First-principles data

crystal	symmetry	system	functional	lattice constant a [angstrom]	c-axis length [angstrom]	average distance from the impurity site to the 4 nearest atoms [angstrom]	per-atom volume change ΔV/V_0 [%]
InGa5As2Sb4	P3m1, trigonal	Si on the As site (SiAs) (next to 4 Ga), 1 in 6	r²SCAN	4.277	20.96	2.462	-0.624